Relaxed structures from a DFT study of an In vacancy near the interface of Al2O3 on In-terminated InP(001)

They can include metastable forms and reference structures, such as a clean host or a free molecule. Learned potentials proposed many of the starting structures, and made any amorphous part.

A periodic cell (Al58H2In55O98P48, net moment 1 μB), relaxed in r2SCAN:
261
Lattice="11.8136 0 0 0 11.8136 0 0.3338 0.4991 31.6408" pbc="T T T"
In 6.427 5.686 0.01
In 0.488 0.119 0.074
O 7.853 10.811 0.117
In 8.955 3.017 0.162
In 2.727 3.27 0.238
In 11.471 6.252 0.174
In 6.024 11.806 0.44
In 8.877 9.184 0.91
In 2.897 9.045 0.999
P 4.484 4.718 1.567
P 7.377 1.73 1.727
P 10.251 4.608 1.728
P 1.506 1.679 1.844
P 7.272 7.445 1.794
P 1.317 7.371 1.868
P 10.607 10.732 1.865
P 4.509 10.586 2.073
In 8.927 0.241 3.23
In 11.774 3.143 3.226
In 5.849 3.23 3.169
In 3.014 6.013 3.249
In 8.796 6.045 3.288
In 11.798 9.061 3.342
In 2.913 0.271 3.421
In 5.923 8.923 3.412
P 1.499 4.561 4.741
P 7.463 10.495 4.728
P 4.479 1.731 4.776
P 10.319 1.714 4.794
P 7.328 4.591 4.784
P 4.382 7.493 4.84
P 10.307 7.529 4.766
P 1.468 10.514 4.844
In 5.954 0.173 6.185
In 11.815 6.049 6.221
In 11.757 0.188 6.288
In 2.943 3.114 6.29
In 8.829 3.147 6.272
In 5.888 6.032 6.329
In 2.925 9.014 6.281
In 8.854 9 6.284
P 7.377 1.637 7.736
P 10.328 4.601 7.747
P 1.447 7.53 7.736
P 4.45 10.512 7.662
P 1.445 1.653 7.782
P 4.439 4.519 7.825
P 7.389 7.514 7.802
P 10.257 10.525 7.789
In 2.925 6.038 9.203
In 5.851 9.026 9.18
In 11.754 9.005 9.19
In 2.951 11.926 9.162
In 8.815 0.23 9.305
In 5.973 3.069 9.321
In 11.722 3.093 9.285
In 8.836 5.974 9.316
P 4.441 7.503 10.646
P 1.432 10.505 10.623
P 1.463 4.58 10.69
P 10.287 7.568 10.706
P 4.519 1.422 10.76
P 10.216 1.697 10.842
P 7.147 10.612 10.763
P 7.463 4.43 10.889
In 2.929 9.012 12.018
In 2.998 3.121 12.149
In 5.966 6.076 12.145
P 5.881 11.978 12.075
In 11.816 12.003 12.136
In 11.797 6.08 12.194
In 8.815 9.091 12.175
In 8.662 2.829 12.766
P 4.532 10.622 13.243
P 1.453 1.748 13.598
P 4.456 4.629 13.588
P 1.496 7.628 13.614
P 10.328 10.538 13.608
P 10.347 4.609 13.704
P 7.455 7.549 13.659
In 3.121 0.312 14.844
In 8.967 0.569 14.82
In 6.179 3.189 14.865
In 6.055 9.288 14.891
In 3.021 6.148 15.043
In 11.781 9.056 15.118
In 11.866 3.239 15.225
In 8.979 6.107 15.232
P 4.74 1.564 16.338
P 4.647 7.685 16.35
P 1.482 10.781 16.294
P 7.355 10.961 16.306
P 1.604 4.749 16.608
P 10.429 1.67 16.662
P 7.422 4.616 16.656
P 10.494 7.536 16.762
In 2.997 9.157 17.424
In 8.817 9.269 17.455
In 3.108 2.967 17.605
In 6.344 6.521 17.923
In 0.381 0.458 18.146
In 8.866 3.037 18.158
O 1.515 7.995 18.339
In 6.055 0.42 18.392
In 0.486 6.211 18.464
O 7.29 8.233 18.508
O 1.553 2.062 18.743
O 7.785 1.442 19.119
O 4.469 3.348 19.122
H 9.643 4.097 19.285
O 2.682 10.195 19.279
O 8.628 10.311 19.315
O 3.364 6.014 19.644
O 4.313 0.726 19.707
Al 1.325 9.043 19.724
O 5.639 10.308 19.768
O 0.696 4.618 19.893
O 6.062 5.89 19.928
Al 7.146 9.358 19.88
Al 4.603 4.859 19.96
O 11.427 9.37 19.972
O 11.554 11.815 20.071
Al 1.124 2.94 20.204
Al 10.106 10.69 20.292
Al 3.98 10.891 20.291
O 11.715 6.962 20.607
Al 4.376 2.264 20.71
Al 7.954 1.439 20.928
O 11.413 2.49 20.987
O 6.241 2.195 21.104
Al 3.068 6.825 21.123
O 2.257 8.351 21.075
O 2.594 2.95 21.199
O 9.525 0.476 21.31
O 7.145 8.272 21.337
Al 0.422 5.51 21.382
Al 6.184 6.751 21.512
Al 10.952 8.361 21.472
O 4.747 4.047 21.551
O 9.549 9.572 21.569
O 8.52 3.078 21.678
Al 11.37 0.817 21.772
O 3.173 10.667 21.962
Al 10.248 3.272 22.113
Al 6.68 3.696 22.102
O 2.091 5.664 22.116
O 4.521 6.928 22.121
O 7.292 11.97 22.112
O 4.261 1.189 22.309
O 10.897 4.907 22.384
O 1.229 0.92 22.529
O 6.897 5.465 22.524
Al 3.046 4.089 22.565
O 9.843 7.411 22.611
Al 8.45 8.594 22.649
Al 2.147 9.272 22.608
O 0.324 9.072 22.657
Al 5.936 1.086 22.78
Al 8.936 11.536 22.985
Al 2.844 12.154 22.971
O 10.83 11.481 23.19
O 10.951 2.315 23.435
O 6.47 2.692 23.551
Al 10.206 6.039 23.63
O 1.586 3.732 23.743
O 2.863 8.111 23.771
O 8.522 10.001 23.838
Al 1.005 2.046 23.942
O 4.126 4.75 23.852
Al 3.795 6.569 23.957
O 7.581 7.725 23.99
Al 11.748 10.233 23.963
O 8.786 1.128 24.139
Al 7.178 6.037 24.229
O 1.764 10.339 24.224
O 8.889 5.21 24.432
O 2.765 1.235 24.526
O 6.108 0.444 24.562
O 11.682 6.368 24.583
Al 7.281 1.752 24.782
O 5.293 6.859 24.842
Al 1.145 5.107 24.854
Al 10.248 1.651 25.086
Al 2.375 8.978 25.239
Al 8.149 8.972 25.268
O 12.035 1.428 25.402
Al 5 4.542 25.373
O 6.738 4.771 25.399
O 2.583 5.955 25.37
O 10.966 9.574 25.398
O 6.337 9.579 25.572
O 9.412 7.599 25.743
Al 8.466 4.142 25.884
Al 11.335 7.772 25.862
O 10.165 3.328 25.967
Al 5.386 8.176 26.041
Al 6.05 11.258 26.035
Al 3.658 1.391 26.051
O 4.58 2.957 26.119
O 7.773 2.508 26.237
O 1.009 4.282 26.439
O 1.218 8.321 26.371
O 3.707 8.751 26.355
O 9.697 0.476 26.483
O 4.534 11.809 26.73
O 8.563 9.731 26.886
Al 10.239 10.526 26.875
Al 0.724 0.976 26.989
O 4.476 5.32 26.995
Al 2.595 5.087 27.13
Al 11.38 3.595 27.233
O 11.071 6.542 27.191
Al 9.305 6.649 27.225
O 6.539 7.462 27.239
O 12.036 11.174 27.236
O 2.364 1.439 27.301
O 8.621 5.053 27.431
O 6.902 12.089 27.399
Al 8.39 1.292 27.581
Al 2.578 8.085 27.739
Al 4.792 3.638 27.882
O 11.514 1.997 28.041
O 1.907 6.424 28.097
Al 7.643 8.864 28.245
Al 5.534 6.324 28.254
O 3.051 3.793 28.363
O 10.793 9.421 28.418
O 4.136 7.542 28.535
Al 5.359 12.158 28.526
O 4.862 2.066 28.615
O 6.14 4.622 28.631
Al 12.067 6.139 28.552
O 6.074 9.684 28.635
O 8.556 2.68 28.749
O 8.823 7.474 28.651
O 11.651 4.434 28.816
O 1.986 9.521 28.848
Al 0.392 10.361 28.767
Al 3.043 1.922 28.936
Al 7.869 4.256 28.902
O 9.185 12.124 29.037
O 3.662 11.941 29.336
Al 10.635 1.222 29.409
Al 5.156 8.547 29.573
Al 9.993 8.392 29.677
O 11.474 7.118 29.811
O 8.465 9.543 29.759
O 6.098 7.078 29.932
O 11.773 11.709 29.894
Al 3.005 10.496 29.973
Al 8.017 11.206 29.995
O 6.418 12.027 30.02
O 1.72 2.157 30.147
Al 0.537 3.489 30.174
O 8.099 4.814 30.622
O 10.884 2.476 30.726
O 4.152 9.362 30.721
H 4.26 2.961 30.892
O 1.245 4.725 31.215
O 10.313 8.384 31.442
O 2.088 10.817 31.433

A periodic cell (Al58H2In55O98P48, charge +1), relaxed in r2SCAN:
261
Lattice="11.8136 0 0 0 11.8136 0 0.3338 0.4991 31.6408" pbc="T T T"
In 6.455 5.754 0.004
In 0.521 0.174 0.07
O 7.922 10.902 0.11
In 9.001 3.105 0.163
In 2.766 3.366 0.229
In 11.515 6.344 0.173
In 6.097 0.086 0.447
In 8.954 9.285 0.918
In 2.951 9.135 1.014
P 4.536 4.807 1.57
P 7.44 1.833 1.736
P 10.308 4.699 1.725
P 1.569 1.761 1.829
P 7.335 7.542 1.769
P 1.37 7.457 1.873
P 10.673 10.836 1.877
P 4.569 10.691 2.062
In 9.015 0.374 3.233
In 0.053 3.255 3.206
In 5.93 3.353 3.172
In 3.098 6.135 3.244
In 8.873 6.169 3.272
In 0.073 9.175 3.341
In 3.002 0.402 3.414
In 6.01 9.044 3.388
P 1.589 4.679 4.726
P 7.548 10.631 4.705
P 10.435 1.83 4.794
P 4.569 1.865 4.777
P 7.403 4.741 4.786
P 4.458 7.641 4.824
P 10.385 7.656 4.758
P 1.579 10.625 4.832
In 6.041 0.296 6.166
In 8.944 3.3 6.221
In 0.125 6.202 6.186
In 0.093 0.316 6.277
In 3.064 3.283 6.283
In 5.981 6.221 6.317
In 3.033 9.157 6.302
In 8.971 9.178 6.257
P 7.489 1.783 7.669
P 10.453 4.755 7.693
P 4.558 10.659 7.691
P 1.641 1.756 7.772
P 4.501 4.761 7.825
P 1.553 7.665 7.753
P 7.446 7.773 7.779
P 10.441 10.632 7.781
In 8.992 6.266 9.142
In 8.959 0.365 9.177
In 6.057 3.246 9.175
In 0.129 3.274 9.159
In 3.118 0.246 9.253
In 3.042 6.283 9.305
In 0.12 9.146 9.261
In 5.941 9.24 9.281
P 10.479 1.787 10.632
P 7.512 4.779 10.593
P 1.597 4.693 10.698
P 10.392 7.702 10.717
P 1.648 10.593 10.748
P 4.76 1.653 10.76
P 4.471 7.823 10.835
P 7.357 10.883 10.763
In 8.967 3.273 12.032
P 6.029 0.331 12.11
In 11.9 0.261 12.114
In 3.055 3.134 12.143
In 6.004 6.197 12.07
In 8.85 9.204 12.15
In 11.877 6.146 12.173
In 3.091 9.326 12.511
P 7.382 1.689 13.293
P 4.563 4.654 13.511
P 1.613 1.641 13.616
P 7.425 7.644 13.606
P 10.375 10.601 13.572
P 10.415 4.617 13.654
P 1.498 7.642 13.675
In 3.147 11.609 14.657
In 3.052 6.081 14.944
In 8.862 0.301 14.97
In 5.908 3.066 14.986
In 5.888 9.095 15.02
In 8.942 6.114 15.149
In 11.634 8.974 15.121
In 11.736 2.952 15.161
P 4.688 1.181 16.26
P 1.805 4.338 16.34
P 1.369 10.657 16.306
P 7.236 10.731 16.383
P 7.432 4.483 16.536
P 4.511 7.525 16.509
P 10.393 1.42 16.655
P 10.451 7.417 16.729
In 2.825 9.05 17.528
In 8.8 9.088 17.499
In 3.131 2.54 17.594
In 6.378 6.355 17.887
In 8.887 2.869 18.071
In 1.524 5.65 18.36
O 1.395 7.702 18.36
In 6.062 12.075 18.409
O 7.256 8.071 18.558
In 0.971 11.686 18.611
O 1.533 1.88 18.821
O 7.729 1.354 19.118
O 4.375 3.278 19.093
O 2.635 10.343 19.189
H 9.503 3.967 19.253
O 8.531 10.223 19.329
O 3.27 5.926 19.642
O 4.311 0.69 19.706
O 5.572 10.212 19.765
O 0.696 4.544 19.926
Al 4.562 4.763 19.948
O 5.979 5.822 19.906
Al 0.791 8.293 19.866
O 11.131 9.21 19.933
Al 7.073 9.255 19.876
Al 1.086 2.826 20.244
Al 9.987 10.665 20.318
Al 3.944 10.856 20.286
O 11.563 11.638 20.258
Al 4.349 2.202 20.739
O 11.761 7.036 20.84
Al 7.898 1.402 20.928
O 11.36 2.429 20.989
O 2.22 8.319 20.968
O 6.2 2.178 21.106
O 2.559 2.882 21.227
Al 3.04 6.8 21.16
O 9.472 0.456 21.3
Al 0.385 5.465 21.401
O 7.082 8.218 21.36
O 4.684 4.008 21.545
Al 6.149 6.684 21.494
Al 10.769 8.397 21.615
O 8.472 3.046 21.684
O 9.423 9.64 21.683
Al 11.313 0.774 21.841
O 3.132 10.63 21.934
Al 10.197 3.233 22.108
Al 6.671 3.65 22.117
O 2.068 5.618 22.1
O 4.496 6.889 22.09
O 7.237 11.935 22.115
O 4.226 1.122 22.323
O 10.823 4.89 22.353
O 6.858 5.426 22.526
Al 2.082 9.257 22.524
O 1.191 0.884 22.561
Al 3.011 4.043 22.58
O 0.259 9.122 22.631
O 9.709 7.403 22.652
Al 8.308 8.602 22.717
Al 5.894 1.04 22.819
Al 8.874 11.492 23.001
Al 2.8 12.089 23.007
O 10.758 11.482 23.251
O 10.916 2.292 23.428
O 6.418 2.661 23.563
Al 10.145 6.013 23.631
O 1.535 3.723 23.74
O 2.786 8.075 23.697
O 4.084 4.724 23.857
O 8.422 9.996 23.904
Al 0.984 2.029 23.959
Al 3.727 6.537 23.981
O 7.493 7.71 24.046
Al 11.73 10.259 23.989
O 8.737 1.121 24.13
Al 7.122 6.013 24.242
O 1.755 10.341 24.184
O 8.835 5.191 24.432
O 2.739 1.225 24.537
O 6.075 0.422 24.586
O 11.629 6.353 24.56
Al 7.244 1.737 24.802
O 5.229 6.836 24.841
Al 1.094 5.095 24.86
Al 10.209 1.632 25.082
Al 2.34 8.95 25.188
Al 8.089 8.957 25.325
O 12 1.42 25.405
Al 4.96 4.523 25.382
O 6.694 4.753 25.411
O 2.531 5.955 25.357
O 10.934 9.571 25.397
O 6.29 9.569 25.605
O 9.372 7.597 25.754
Al 8.435 4.134 25.897
Al 11.291 7.771 25.86
O 10.137 3.325 25.962
Al 5.348 8.155 26.044
Al 3.632 1.379 26.067
O 4.549 2.945 26.132
Al 6.021 11.244 26.07
O 7.745 2.503 26.246
O 1.183 8.316 26.334
O 3.663 8.734 26.309
O 0.977 4.277 26.44
O 9.662 0.472 26.474
O 4.507 11.805 26.753
O 8.533 9.733 26.915
Al 10.209 10.531 26.884
Al 0.692 0.98 26.997
O 4.435 5.316 26.995
Al 2.558 5.082 27.142
Al 11.344 3.597 27.239
O 11.04 6.544 27.189
Al 9.271 6.657 27.244
O 6.519 7.45 27.23
O 12.007 11.177 27.23
O 2.334 1.435 27.311
O 8.594 5.057 27.435
O 6.881 12.093 27.415
Al 8.372 1.297 27.591
Al 2.544 8.098 27.716
Al 4.763 3.64 27.895
O 11.485 2.003 28.041
O 1.874 6.437 28.086
Al 5.509 6.328 28.253
Al 7.617 8.875 28.275
O 3.018 3.792 28.366
O 10.769 9.434 28.418
O 4.112 7.56 28.506
O 4.841 2.072 28.632
O 6.114 4.629 28.632
Al 12.036 6.148 28.554
O 6.045 9.695 28.631
Al 5.346 12.162 28.551
O 8.801 7.488 28.672
O 8.529 2.689 28.757
O 11.639 4.441 28.815
O 1.958 9.53 28.837
Al 0.366 10.379 28.77
Al 3.023 1.916 28.941
Al 7.845 4.266 28.912
O 9.189 12.135 29.027
O 3.646 11.945 29.345
Al 10.629 1.243 29.428
Al 5.123 8.558 29.563
Al 9.981 8.418 29.687
O 11.426 7.115 29.813
O 8.44 9.559 29.783
O 6.071 7.096 29.92
O 11.773 11.732 29.897
Al 2.978 10.5 29.971
Al 8.027 11.233 30.003
O 6.421 12.039 30.036
O 1.716 2.171 30.157
Al 0.553 3.523 30.178
O 8.104 4.858 30.615
O 10.894 2.513 30.731
O 4.125 9.367 30.715
H 4.288 3.098 30.851
O 1.269 4.776 31.193
O 10.39 8.5 31.432
O 2.089 10.85 31.44

A periodic cell (Al58H2In55O98P48, charge +1), relaxed in r2SCAN:
261
Lattice="11.8136 0 0 0 11.8136 0 0.3338 0.4991 31.6408" pbc="T T T"
In 6.435 5.686 0.004
In 0.497 0.119 0.067
O 7.862 10.815 0.117
In 8.963 3.015 0.156
In 2.734 3.27 0.228
In 11.48 6.252 0.171
In 6.032 11.807 0.436
In 8.888 9.188 0.906
In 2.906 9.044 0.996
P 4.493 4.718 1.562
P 7.386 1.731 1.723
P 10.26 4.608 1.723
P 1.516 1.68 1.84
P 7.282 7.448 1.788
P 1.325 7.371 1.868
P 10.617 10.737 1.863
P 4.517 10.587 2.07
In 8.936 0.246 3.222
In 11.787 3.149 3.214
In 5.862 3.234 3.157
In 3.027 6.017 3.238
In 8.809 6.049 3.276
In 11.809 9.066 3.332
In 2.924 0.275 3.41
In 5.934 8.926 3.401
P 1.512 4.567 4.735
P 7.472 10.5 4.724
P 4.494 1.734 4.766
P 10.33 1.722 4.787
P 7.341 4.598 4.778
P 4.394 7.498 4.836
P 10.318 7.535 4.759
P 1.48 10.52 4.839
In 5.963 0.177 6.171
In 11.834 6.062 6.202
In 11.769 0.197 6.269
In 2.964 3.121 6.269
In 8.847 3.16 6.257
In 5.906 6.042 6.314
In 2.939 9.022 6.267
In 8.867 9.006 6.269
P 7.386 1.65 7.723
P 10.346 4.62 7.741
P 1.462 7.539 7.732
P 4.462 10.517 7.66
P 1.469 1.66 7.764
P 4.457 4.529 7.815
P 7.402 7.524 7.801
P 10.271 10.532 7.778
In 2.957 11.929 9.147
In 11.775 3.127 9.245
In 2.949 6.051 9.182
In 5.864 9.035 9.172
In 11.767 9.016 9.174
In 8.814 0.23 9.27
In 5.981 3.074 9.299
In 8.865 6.003 9.302
P 4.463 7.501 10.65
P 1.445 10.507 10.622
P 4.529 1.429 10.747
P 1.495 4.603 10.69
P 10.299 7.598 10.713
P 10.287 1.68 10.77
P 7.15 10.636 10.759
P 7.476 4.445 10.874
In 2.947 9.014 12.006
In 3.007 3.102 12.123
In 6.021 6.112 12.141
P 5.886 11.996 12.074
In 11.832 11.997 12.133
In 11.83 6.116 12.176
In 8.835 9.147 12.166
In 8.822 2.875 12.58
P 4.533 10.634 13.236
P 1.439 1.778 13.587
P 4.476 4.646 13.564
P 1.493 7.67 13.621
P 10.272 10.642 13.638
P 10.383 4.646 13.685
P 7.466 7.603 13.655
In 3.076 0.306 14.798
In 8.837 0.696 14.795
In 6.044 9.319 14.901
In 3.001 6.174 15.04
In 11.746 9.11 15.11
In 11.857 3.256 15.233
In 8.998 6.162 15.179
In 5.818 3.409 15.288
P 4.644 7.691 16.345
P 1.479 10.79 16.298
P 7.337 10.991 16.323
P 4.665 1.486 16.404
P 10.412 1.67 16.638
P 1.604 4.757 16.609
P 7.495 4.652 16.682
P 10.492 7.556 16.754
In 2.989 9.158 17.427
In 8.813 9.288 17.453
In 3.054 2.96 17.653
In 6.319 6.542 17.937
In 0.351 0.445 18.149
In 8.91 3.003 18.204
O 1.504 8.003 18.334
In 6.083 0.375 18.46
In 0.504 6.209 18.492
O 7.292 8.239 18.504
O 1.515 2.051 18.757
O 7.802 1.435 19.14
O 4.465 3.344 19.115
H 9.62 4.144 19.288
O 2.683 10.193 19.278
O 8.619 10.319 19.313
O 3.348 6.005 19.64
O 4.314 0.718 19.708
Al 1.32 9.046 19.729
O 5.645 10.306 19.777
O 0.687 4.605 19.901
O 6.05 5.885 19.921
Al 7.154 9.348 19.894
Al 4.589 4.853 19.966
O 11.423 9.37 19.973
O 11.533 11.82 20.07
Al 1.104 2.926 20.227
Al 10.097 10.689 20.303
Al 3.974 10.886 20.303
O 11.711 6.952 20.599
Al 4.375 2.255 20.723
Al 7.95 1.432 20.956
O 11.387 2.485 20.989
O 6.237 2.187 21.102
Al 3.059 6.816 21.127
O 2.253 8.344 21.071
O 2.589 2.94 21.198
O 9.515 0.464 21.325
O 7.14 8.256 21.337
Al 0.412 5.502 21.392
O 4.739 4.035 21.549
Al 6.177 6.74 21.518
Al 10.945 8.353 21.471
O 9.535 9.552 21.556
O 8.513 3.072 21.687
Al 11.352 0.82 21.8
O 3.167 10.655 21.961
Al 10.237 3.27 22.131
Al 6.672 3.684 22.111
O 2.083 5.654 22.113
O 4.514 6.914 22.115
O 7.28 11.957 22.118
O 4.254 1.17 22.309
O 10.89 4.901 22.394
O 1.224 0.914 22.53
O 6.889 5.452 22.523
Al 3.035 4.08 22.572
O 9.844 7.4 22.609
Al 2.141 9.259 22.609
Al 8.448 8.578 22.652
O 0.319 9.063 22.654
Al 5.924 1.066 22.799
Al 8.926 11.526 23.002
Al 2.834 12.135 22.98
O 10.821 11.463 23.195
O 10.946 2.288 23.429
O 6.459 2.675 23.554
Al 10.199 6.038 23.644
O 1.577 3.724 23.742
O 2.859 8.1 23.768
O 8.521 9.985 23.837
O 4.122 4.738 23.852
Al 1.009 2.034 23.953
Al 3.788 6.557 23.968
O 7.579 7.711 23.987
Al 11.745 10.22 23.967
O 8.776 1.121 24.144
Al 7.168 6.026 24.233
O 1.764 10.333 24.217
O 8.882 5.196 24.429
O 2.761 1.226 24.528
O 6.102 0.431 24.569
O 11.681 6.361 24.584
Al 7.271 1.743 24.795
O 5.294 6.849 24.838
Al 1.141 5.099 24.86
Al 10.243 1.638 25.095
Al 2.376 8.971 25.239
Al 8.147 8.957 25.271
O 12.031 1.418 25.405
Al 4.996 4.524 25.375
O 6.733 4.755 25.397
O 2.581 5.946 25.369
O 10.964 9.562 25.4
O 6.337 9.566 25.569
O 9.412 7.583 25.737
Al 8.464 4.133 25.886
Al 11.336 7.764 25.866
O 10.165 3.32 25.963
Al 5.387 8.164 26.042
Al 6.047 11.24 26.043
Al 3.656 1.378 26.057
O 4.58 2.941 26.12
O 7.772 2.5 26.244
O 1.009 4.271 26.44
O 1.219 8.314 26.37
O 3.708 8.741 26.352
O 9.694 0.465 26.483
O 4.53 11.794 26.732
O 8.563 9.718 26.886
Al 10.238 10.516 26.88
Al 0.721 0.966 26.994
O 4.475 5.307 26.993
Al 2.594 5.075 27.136
Al 11.377 3.587 27.235
O 11.071 6.534 27.191
Al 9.304 6.641 27.225
O 6.542 7.449 27.235
O 12.034 11.164 27.235
O 2.361 1.429 27.304
O 8.621 5.043 27.43
O 6.901 12.08 27.399
Al 8.389 1.282 27.587
Al 2.578 8.076 27.739
Al 4.793 3.627 27.885
O 11.511 1.989 28.042
O 1.906 6.415 28.096
Al 7.642 8.854 28.247
Al 5.535 6.314 28.253
O 3.052 3.783 28.366
O 10.791 9.414 28.419
O 4.138 7.532 28.531
Al 5.358 12.145 28.529
O 4.863 2.055 28.616
O 6.141 4.612 28.631
Al 12.067 6.131 28.553
O 6.071 9.676 28.626
O 8.824 7.466 28.651
O 8.561 2.671 28.755
O 11.651 4.427 28.816
O 1.985 9.512 28.848
Al 0.391 10.353 28.767
Al 3.044 1.91 28.938
Al 7.871 4.248 28.903
O 9.186 12.113 29.035
O 3.661 11.932 29.338
Al 10.633 1.216 29.411
Al 5.155 8.54 29.569
Al 9.994 8.384 29.678
O 11.472 7.11 29.811
O 8.461 9.533 29.763
O 6.102 7.074 29.927
O 11.775 11.703 29.893
Al 3.004 10.486 29.972
Al 8.02 11.197 29.996
O 6.419 12.015 30.02
O 1.724 2.151 30.15
Al 0.54 3.484 30.173
O 8.103 4.811 30.621
O 10.889 2.47 30.728
O 4.153 9.354 30.718
H 4.273 2.96 30.891
O 1.25 4.723 31.212
O 10.324 8.387 31.442
O 2.09 10.812 31.433
